Si diffusion step along Si(0)-Si(II)-O at the Si(001)-SiO₂ boundary strained by +1.4% (structure B, entry 46, 2.34 Å Si-Si bond, 150° Si-O-Si angle) / HSE06 (CP2K, on relaxed structures, auxiliary basis: admm-tz2p) / formation energy referenced to the atom in crystalline Si: 4.52 eV